Computed values

Q: What does PBE+D3(BJ) give for a ZnTe(110) slab (F-43m, #216) (t_film = 10.9 Å)?
A: The specific surface energy is 0.47 J/m2.
Measurements on it find a surface energy of 0.56 J/m² ((110) face, fracture energy, fracture experiments).

Q: What does PBE give for a monoclinic Ga2O3(100) slab (t_film = 11.9 Å) (remark: doubtful: it includes the strain energy of another functional's geometry)?
A: The specific surface energy is 0.40 J/m2.

Task: estimate the PET-MAD-S 1.6 (machine-learned potential) result for a CdAu2Ca(110) slab (Fm-3m, #225) (t_film = 7.3 Å).
Answer: specific surface energy 0.71 J/m2

Task: estimate the PBEsol result for an IrRuGeSi(110) slab (P4mm, #99) (t_film = 4.1 Å).
Answer: specific surface energy 1.69 J/m2

Task: estimate the PET-OMat-S (machine-learned potential) result for an AlTa(010) slab (Cmmm, #65) (t_film = 10.5 Å).
Answer: specific surface energy 1.88 J/m2

Task: estimate the PBEsol result for a TiSe(100) slab (Pnma, #62) (t_film = 9.6 Å).
Answer: specific surface energy 1.41 J/m2

Task: estimate the r2SCAN+rVV10 result for a NiPdGeSi(001) slab (P21/m, #11) (t_film = 12.0 Å).
Answer: specific surface energy 1.62 J/m2

Q: What does PBE give for the (100) surface of TiWO5 (Pmn21) (3.8 Å film)?
A: The specific surface energy is 0.40 J/m2.

Task: estimate the PET-OMat-S (machine-learned potential) result for a CoMo2S4(100) slab (C2/m, #12) (t_film = 11.0 Å).
Answer: specific surface energy 2.31 J/m2

Q: What does PBEsol give for a NbTaC2(110) slab (P4/mmm, #123) (t_film = 6.6 Å) (remark: doubtful: it includes the strain energy of another functional's geometry)?
A: The specific surface energy is 1.68 J/m2.

Q: What does r2SCAN+D3(BJ)-ATM give for a chalcopyrite InAgSe2(110) slab (I-42d, #122) (t_film = 10.7 Å)?
A: The specific surface energy is 0.44 J/m2.

Task: estimate the PBE result for the (11-20) surface of GeSiCSn (R3m) (7.5 Å film).
Answer: specific surface energy 1.03 J/m2

Q: What does PBE give for a Zn2Hg2CdTe5(010) slab (Cm, #8) (t_film = 8.8 Å) (remark: doubtful: it includes the strain energy of another functional's geometry)?
A: The specific surface energy is 0.21 J/m2.

Q: What does PBE give for a Hf4CN(010) slab (Cmmm, #65) (t_film = 7.6 Å)?
A: The specific surface energy is 2.12 J/m2.

Q: What does MACE-MPA-0 (machine-learned potential) give for an AlIn4P4Sb(100) slab (I-4, #82) (t_film = 9.3 Å)?
A: The specific surface energy is 0.69 J/m2.

Q: What does r2SCAN give for a TiZrSi2(100) slab (Pmn21, #31) (t_film = 7.5 Å) (remark: doubtful: it includes the strain energy of another functional's geometry)?
A: The specific surface energy is 1.90 J/m2.